Simulation summary

- hexagonal tantala (11-21) (space group P6/mmm): r2SCAN meta-GGA γ_surf 0.63 J/m2
- tetragonal BeCaHP (space group P4/nmm): HSE06 with spin-orbit coupling where it matters, averaged at 300 K, over all directions avg. mh* at the HSE06 level 0.64 m_0
- AgNO3 (space group Pbca): r²SCAN+rVV10 compression modulus 44 GPa; vs observed: bulk modulus 28.8 GPa
- triclinic Ag16Ge8Hg7PdS32 (space group P1): r2SCAN meta-GGA effective electron mass mn* in the direction of lowest mass 2.33 m_0, energy separation to the next conduction band at the CBM 1.70 eV, minimum CB to CB+1 separation ΔE_min around the CBM 0.51 eV, splitting between the spin-up and spin-down conduction band minima 0.00 eV, smallest principal effective mass of holes 2.88 m_0, largest principal effective mass of holes 8.24 m_0